Within r2SCAN+rVV10, selenium monosulfide (010) (Fddd, no. 70) (S termination above 2 Se) is found to have a mean tensile surface stress (τ11 + τ22)/2 of 0.0 N/m.
Within r²SCAN, 9R-barium ruthenate (101̄4) (half a plane of O termination above Ru) is found to have a mean tensile surface stress (τ11 + τ22)/2 of 1.0 N/m.